DFT results

r²SCAN+rVV10 run on Ru(0001) with a (2×2) O adlayer at quarter-monolayer coverage in hcp hollows, gain peak (mostly the antisymmetric C-H stretch of CH3 bonded to Pt; the higher in wavenumber of 2 such) in the infrared difference spectrum (after less before, reacting groups only, field normal to the surface, 20 cm-1 line width) of the step Pt(MeCp)Me3 → C9H15Pt* + H* (Pt(MeCp)Me3 dissociates at a C-H bond of the ring's methyl), computational cell 1.0 nm² in area (remark: such values missed their lab check in r2SCAN+rVV10; the product may have lower forms) finished: harmonic vibrational frequency = 3121 cm⁻¹
transition-state theory with Eckart tunneling on PW6B95-D3(BJ)//ωB97X-D3(BJ) run on gas-phase protolysis TaH3Cp2 + HCl → TaH3CpCl + CpH (remark: the same calculation in ωB97M-V missed its lab check on rates) finished: log₁₀[k_∞(100 °C)/(cm³ molec⁻¹ s⁻¹)] = -34.9, log₁₀[k_∞(200 °C)/(cm³ molec⁻¹ s⁻¹)] = -30.2, log₁₀[k_∞(300 °C)/(cm³ molec⁻¹ s⁻¹)] = -27.1, log₁₀[k_∞(400 °C)/(cm³ molec⁻¹ s⁻¹)] = -25.0
PBEsol on r²SCAN geometries run on amorphous Y2O3 with one added Ni atom, charge state +1, averaged over cells (remark: not checked against measurements; a learned potential made the glass; a lower path may be missing) finished: migration energy barrier to a distance of 10 Å, referenced to the lowest site = 2.24 eV
ωB97M-V/SMD//B3LYP-D4 run on aqueous reaction of the HF2⁻ ion with B(OH)2-OSi(OH)3 (a model cluster for borosilicate glass) that breaks the B–O bond, plus 2 explicit H2O, etchant conc. 1 M, proceeding associatively (remark: this method missed its lab check) finished: Gibbs free energy of the reactant complex relative to the separated reactants at 25 °C = 2.9 kJ mol⁻¹, ΔG‡(TS1) vs. separated reactants (B–F formation, 25 °C) = 44.7 kJ mol⁻¹, relative Gibbs energy of the intermediate adduct (25 °C, separated reactants taken as zero) = 3.4 kJ mol⁻¹, G(TS2) − G(separated reactants) for B–O bond breaking with H transfer at 25 °C = 35.8 kJ mol⁻¹, Gibbs free energy change from the separated reactants to the product complex at 25 °C = -17.2 kJ mol⁻¹
r²SCAN+rVV10 run on Br-Ge(100) surface (2×1, 1 Br on each dimer atom), etch step (*Ge)GeBr3 + HCl(g) → *GeH + GeBr3Cl(g) (HCl breaking the last Ge-Ge back bond; once the site has reacted with 2 Br2), simulation box with 1.28 nm² in-plane area (remark: includes the strain of a crowded layer; its k-points omit Γ, so the gap may be too wide; may include the relief of strain in an etched pit; other bonds change too) finished: calculated post-step slab gap (thin slab, incl. surface states, free of gaseous products) = 1.40 eV
r²SCAN molecular dynamics run on HfO2(-111) (monoclinic, fluorinated, 18.3 F/nm²), one impact of a neutral 25 eV He atom, perpendicular incidence, path 1.14 Å from F lying 1.0 Å above the top and 1.30 Å from Hf lying 0.5 Å below the top, slab temperature 0 K (remark: the total energy wasn't well conserved; one trajectory, not a mean) finished: max. recoil energy (target O atoms) = 3.24 eV, max. recoil energy (target Hf atoms) = 0.51 eV, max. recoil energy (target F atoms) = 1.01 eV
PBEsol on HSE06 geometries run on wurtzite aluminum nitride (P6_3mc, No. 186), V_N–Zr_Al center, charge -1, spin 1/2, about Cs symmetry, nucleus: Al with 4 N at 1.87 to 1.90 Å, 5.3 Å from the atom with the most spin, mean of 2 alike (remark: the isotropic part lacks core polarization) finished: ²⁷Al Fermi contact coupling A_iso = 30.9 MHz, ²⁷Al dipolar hyperfine coupling b (A_∥ = a_iso + 2b) = 1.88 MHz
transition-state theory on HSE06-D3(BJ)//r²SCAN+rVV10 with a ωB97M-V cluster correction run on α-quartz SiO2(0001) with 9.7 geminal silanols per nm², etch step (*O)SiCl3 + HCl(g) + H2O(g) → *OH + H2O(g) + SiCl4(g) (HCl breaking the last Si-O back bond, with H2O as the proton's relay; once the site has reacted with 1 HCl), 1.44 nm² cell (remark: r2SCAN+rVV10 missed its lab check on barriers; a higher saddle may lie on the way; a proton is already shared or passed in the adsorbed state) finished: base-10 logarithm of the first-order rate constant in s⁻¹ for reaction of the adsorbed reactant at 25 °C = -7.9, base-10 logarithm of the first-order rate constant in s⁻¹ for reaction of the adsorbed reactant at 250 °C = 1.5, base-10 logarithm of the first-order rate constant in s⁻¹ for reaction of the adsorbed reactant at 600 °C = 6.6